Calculated properties

Al–N(CH3)2 bond scission in Al(N(CH3)2)2Cl* yielding Al(N(CH3)2)Cl* and N(CH3)2* on the Al/Co-terminated CoAl(110) slab was studied in r2SCAN+rVV10//rev-vdW-DF2 (remark: the same calculation in rev-vdW-DF2 missed its lab check; the barrier may be far too high, as the path may not begin at the reactant's lowest pose; the slab's lower magnetic state isn't used), where its Ea from the adsorbed reactant equals 0.27 eV and its transition-state energy referenced to the vapour-phase reactant equals -2.42 eV.
Mo(CH2CHCHCH2)* + O* -> Mo(CH2CHCCH2)* + OH* on Mo (110) was studied in harmonic transition-state theory on optB88-vdW//rev-vdW-DF2 (remark: the same calculation in rev-vdW-DF2 missed its lab check on barriers; a bond is so stretched that an adsorbate may be little more than its pieces), where its common logarithm of the rate constant of the back reaction in s⁻¹ per site, at 300 °C and unit coverages equals 6.4.
Within HSE06 on r2SCAN geometries, an O atom (bonded to 3 In at 2.14 to 2.18 Å) in amorphous In-Ga oxide (In:Ga = 3:1) (defect-free, quenched sample 4) (remark: such values missed their lab check; a learned potential made the glass) is found to have a ¹⁷O quadrupole coupling constant (C_Q) of 5.18 MHz.
The reaction AlMe2(OiPr) → AlMe(OiPr)* + Me* (AlMe2(OiPr) = isopropoxodimethylaluminium) at a full inhibitor layer of acetic acid (bound by AcOH → C2H3O2* + ½ H2; 7.4 per nm²), less one molecule per cell, on clean W(110) (in-plane cell area 1.48 nm²) was studied in optB88-vdW//r2SCAN+rVV10 (remark: not checked against measurements; from a constrained structure, not a true saddle; the inhibitors move aside, over an unknown barrier), where its TS energy relative to separated reactants equals 1.37 eV, its surface reaction barrier starting from the adsorbed state equals 1.94 eV and its change in transition-state energy due to the inhibitor (inhibited − uninhibited, most favorable site on each) equals 3.91 eV.
Within r2SCAN meta-GGA, Nb_Al in intermetallic NiAl (Pm-3m) is found to have a ΔV_rel, 216-site supercell of 7.4 Å3, a distance from the point-defect atom to the closest nickel atom of 2.51 angstrom and a Bader charge on the Nb point-defect atom of 1.10 e.
Within r2SCAN with a full core hole, an O atom (neighbours Ga at 1.84 Å (which has 4 O), Zn at 1.88 Å (3 O), In at 2.15 Å (5 O); 2.98 Å from the defect) at an O vacancy (charge +2; the missing O was bonded to 1 In, 1 Ga and 1 Zn; nearest metals In at 2.2 Å, Zn at 2.2 Å, Ga at 2.8 Å, Zn at 3.1 Å and In at 3.5 Å) in low-density a-InGaZnO4 (ρ = 5.24 g/cm³) (smeared by 1 eV, energy axis anchored to the peak position measured for ZnO) (remark: such values missed their lab check; a learned potential made the glass; includes a lasting rearrangement of the glass) is found to have a photon energy at which the O K-edge absorption cross section first reaches 0.25 Mb of 531.98 eV, an O K-edge absorption centroid position in the 528–548 eV window of 538.55 eV, an O K-edge XANES peak energy (peak 1 of 4) of 533.3 eV, an energy of the 2nd of 4 maxima in the oxygen K-edge X-ray absorption spectrum of 536.5 eV, an O K-edge absorption peak energy (3rd of 4 peaks) of 542.0 eV and a X-ray absorption peak energy Ep (O K edge, 4th of 4 peaks) of 544.1 eV.
dissociative ionization of gaseous InF3(C2H4) to InF3⁺ + C2H4 + 2e⁻ by electron impact was studied in r2SCAN-D4//ωB97X-D3(BJ) (remark: not checked against measurements), where its thermochemical threshold Eth(0 K) equals 13.37 eV.
Within ωB97M-V//r2SCAN+rVV10, the reaction O-H* + ZrCl4 → O-ZrCl3* + HCl (first ligand exchange) on hydroxylated m-HfO2(-111), OH_t = 2.3 nm⁻² and OH_br = 2.3 nm⁻² (t = terminal, br = bridging) (in-plane supercell area 1.31 nm²) (remark: r2SCAN+rVV10 missed its lab check on barriers; a lower path may exist) is found to have a transition state energy with respect to the isolated reactants of -1.94 eV and a reverse barrier from an intermediate of 1.17 eV.
a single adatom of Cu on Ta(110) with one quarter of its top-layer sites taken by Pt was studied in r2SCAN+rVV10 (remark: this method missed its lab check on metal adatoms; the added element's arrangement is assumed), where its adatom binding energy relative to the free atom (negative = bound) equals -3.891 eV.
Within ωB97X-D3(BJ), the transition state of the gas-phase oxidative addition Ir(MeCp) + CH3OH → IrH(CH3O)(MeCp) (S = 1 pathway) is found to have a bond-breaking O···H distance of 1.32 angstrom, a breaking-bond O-H MBO of 0.38, a length of the forming Ir–O bond of 2.05 angstrom, a forming-bond Ir-O Mayer BO of 0.54, a length of the forming Ir–H bond of 1.69 angstrom and a forming-bond Ir-H Mayer BO of 0.60.
Within GGA-PBEsol, the polar Pca2₁ phase of Hf0.5Zr0.5O2 with 6.25 cat.% Sc and F on 3.12% of anion sites (zero stress, single Hf15Zr15Sc2O62F2 SQS cell, homogeneous polarization switching with polar and spacer layers interchanged) (remark: not checked against measurements) is found to have a ΔE(reversed − initial), same dopant site occupancy of 34.9 meV per formula unit and a ferroelectric polarization Ps along c, half of the total reversal 2P_s of 52.2 μC/cm².
Within HISS, an O vacancy holding one H in amorphous Ga-Zn oxide (Ga:Zn = 5:1) (mean over sites) (remark: a learned potential made the glass; not checked against measurements) is found to have a lowest single-hop barrier from metal-bound H to hydroxyl, charge state +1 of 1.46 eV and a lowest single-jump barrier, M–H → M′–H, charge +1 of 1.65 eV.
Within harmonic transition-state theory on RPBE//rev-vdW-DF2, the reaction Rh(acac)(cod)* → Rh(CH3C(O)CHC(CH2)O)(cod)* + H* on Rh(111) precovered with 10.2 H per nm² (1.57 nm² cell, acac: acetylacetonate, cod: 1,5-cyclooctadiene) (remark: may be too fast, as any rise to the separated fragments isn't counted; the reactant is unbound in this method, so this means little) is found to have a log10 kf(200 °C) in s⁻¹ of 7.1, a log10 kf(300 °C) in s⁻¹ of 8.2 and a log10 kf(400 °C) in s⁻¹ of 9.0.
polar orthorhombic (Pca21) ZrO2 with La on 6.25% of the cation sites and Mo on 3.12% of the cation sites (stress-free, one quasi-random Zr29La2MoO64 cell) was studied in r2SCAN+rVV10, where its mean BEC of La equals 4.37 e, its mean BEC of Zr equals 5.40 e, its mean BEC of Mo equals 6.40 e and its mean BEC of O equals -2.68 e.
F_i in cubic diamond (C) (μi = μi(pure element) for every species) was studied in HSE06 hybrid DFT (remark: a lower state may be missing; not converged with the cell's size; not checked against measurements), where its formation energy (charge -1, Fermi level at VBM) equals 16.46 eV.
V_P in zinc-blende GaP (F-43m) (most favourable atomic arrangement for each defect charge) was studied in r2SCAN meta-GGA (remark: not checked against measurements), where its relaxation volume in charge state +1 with the Fermi level at the valence band maximum equals -6.5 Å3, its ΔV_rel (q = +1, EF = EC) equals -9.6 Å3, its minimum dE_f/dε over defect orientations for biaxial tensile strain in the (001) plane, q = +1, EF at the VBM equals 41 meV/%, its max. slope of formation energy vs. (001) biaxial tensile strain across orientational variants of the defect, q = +1, EF = VBM equals 41 meV/%, its minimum ∂E_form/∂ε over orientations, uniaxial tension along [110] with lateral relaxation, charge state +1, Fermi level at Ev equals 20 meV/% and its max. dE_f/dε over orientations (uniaxial stress ∥ [110], tensile ε > 0, q = +1, EF = E_VBM) equals 20 meV/%.
Within r2SCAN+rVV10, the reaction O-H* + Hf(NEtMe)4 → O-Hf(NEtMe)3* + HNEtMe (first ligand exchange) on hydroxylated α-Al2O3(0001), with 5.1 terminal OH and 5.1 bridging OH per nm² (in-plane supercell area 1.37 nm²) (remark: this method missed its lab check on barriers; no saddle was found; the barrier from the intact adsorbed state is unknown) is found to have an activation barrier from the start of the path of 0.00 eV and an effective energy barrier including the desorption step (largest climb from any state to any later state) of 0.51 eV.
Within r2SCAN meta-GGA, the Σ53 (950)[001] symmetric tilt grain boundary in fcc Al (remark: this method missed its lab check) is found to have an interfacial energy of the grain boundary of 0.676 J/m^2 and an areal excess volume of 0.49 angstrom.
aqueous-phase Si–Cl bond scission in SiCl3-Cl by water (aided by HF) (with 3 extra explicit water molecules and 1 M etchant, via an associative route) was studied in LC-ωPBE-D3(BJ)/SMD//B3LYP-D4 (remark: this method missed its lab check), where its relative Gibbs energy of the pre-reactive complex (25 °C, separated reactants as zero) equals 35.5 kJ/mol, its G_rel of the Si–F bond-forming, H-transfer transition state TS1 (25 °C, zero at separated reactants) equals 57.5 kJ/mol, its relative free energy ΔG of the adduct IM1 at 25 °C (separated reactants taken as zero) equals 4.2 kJ/mol, its Gibbs free energy of TS2 (Si–O bond formation) relative to the separated reactants at 25 °C equals 25.4 kJ/mol, its second-intermediate free energy referenced to the free reactants (adduct, 25 °C) equals 4.5 kJ/mol and its G(TS3) − G(separated reactants) at 25 °C for Si–F bond breaking with 2 H transfers equals 60.3 kJ/mol.
Cl on O's site next to a vacancy of O in MgO (Fm-3m) (in the lowest form on its migration path) was studied in DD-r2SCAN (remark: a rival form or path lies close; not checked against measurements), where its lowest principal elastic dipole moment at charge +1 and EF = Ev (positive sign: defect expands the lattice) equals 14.8 eV, its middle eigenvalue of the elastic dipole tensor, charge state +1, EF at the valence band maximum (positive for lattice expansion) equals 18.2 eV and its maximum principal elastic dipole, charge +1, EF − E_VBM = 0 (positive for expansion) equals 18.2 eV.
wurtzite-structure ZnO with 75% of its cation sites occupied by Mg (relaxed lattice parameters and positions (zero stress), one Mg36Zn12O48 SQS, no configurational averaging) was studied in r2SCAN+rVV10 (remark: not checked against measurements), where its kt² equals 23.7 %.
gaseous CoMe(CO) (name: carbonyl(methyl)cobalt) was studied in ωB97M-V without VV10//ωB97X-D3(BJ), where its molecular dipole moment equals 1.89 D.
Within PBEsol on HSE06 geometries, the (C_Si–Au_Si) defect complex in Si-I (charge 0, spin 1/2, about Cs symmetry, nucleus: Si with 4 Si at 2.35 to 2.37 Å, 3.88 Å from the atom with the most spin, mean of 2 alike) (remark: the isotropic part lacks core polarization) is found to have an isotropic part of the ²⁹Si hyperfine tensor of -24.3 MHz and an anisotropic HF interaction constant b for ²⁹Si (defined by A∥ = a + 2b) of -4.50 MHz.
Within B3LYP-D4/C-PCM, the first intermediate in the aqueous cleavage of the Ge-O bond of Ge(OH)2F-OSiH3 (a cluster model of SiGe's oxide) by F⁻ (3 further explicit waters, etchant at 1 mol/L, associative path; at this point: adduct) is found to have a Ge–O distance to the leaving group of 1.789 angstrom.